DFT results

| formula | system | functional | result |
|---|---|---|---|
| reactant complex of the gas-phase ligand exchange Rh(EtCp)(chd) + AlH3 → RhH(chd) + AlH2(EtCp) | singlet; chd: 1,3-cyclohexadiene | ωB97X-D3(BJ) | relative entropy at 298 K and 1 bar (vs. separated reactants) -156.5 J/(mol K); length of the additional Rh-Al bond between the two reactants 2.82 Å; Mayer bond order (MBO) of the additional Rh–Al bond linking the reactants 0.26; net Hirshfeld charge on the first reactant moiety 0.34 e |
| reactant-side complex (gas-phase ligand exchange, HfH₃F + AlH₃ → HfH₄ + AlH₂F) | spin multiplicity 1 | ωB97X-D3(BJ) | relative entropy at 298 K and 1 bar (vs. separated reactants) -144.0 J/(mol K); length of the additional Hf-Al bond between the two reactants 2.65 Å; Mayer bond order (MBO) of the additional Hf–Al bond linking the reactants 0.52; length of the additional Hf-H bond between the two reactants 2.13 Å; Mayer bond order (MBO) of the additional Hf–H bond linking the reactants 0.33; length of the additional H-Al bond between the two reactants 1.66 Å |
| reactant complex of the gas-phase oxidative addition Cu(acac) + H2O → CuH(acac)(OH) | singlet; acac: acetylacetonate | ωB97X-D3(BJ) | relative entropy at 298 K and 1 bar (vs. separated reactants) -124.8 J/(mol K); net Hirshfeld charge on the first reactant moiety -0.13 e |
| reactant complex of the gas-phase ligand exchange Al(CH3)2Cl + Si(CH3)3(N(CH3)2) → Al(N(CH3)2)(CH3)Cl + Si(CH3)4 | spin multiplicity 1 | ωB97X-D3(BJ) | relative entropy at 298 K and 1 bar (vs. separated reactants) -218.4 J/(mol K); net Hirshfeld charge on the first reactant moiety -0.32 e |
| intermediate of the gas-phase ligand exchange Al(CH3)2Cl + Al(N(CH3)2)3 → Al(N(CH3)2)(CH3)Cl + Al(N(CH3)2)2(CH3) | in the singlet state, with the new bonds and those yet to be cleaved | ωB97X-D3(BJ) | relative entropy at 298 K and 1 bar (vs. separated reactants) -202.1 J/(mol K); Al···Al separation in the additional bonding interaction between the two reactants 2.66 Å; aluminum–aluminum Mayer bond order for the additional bond joining the two reactants 0.16; net Hirshfeld charge on the first reactant moiety -0.04 e |